{"formula": "Nb8AsP7", "sg": "Cmm2", "case": "neutral As-on-P antisite (site 4 of 4), 32-atom cell", "xc": "GGA-PBEsol", "density of states within about 0.4 eV of the Fermi energy [states/eV per atom]": 0.264}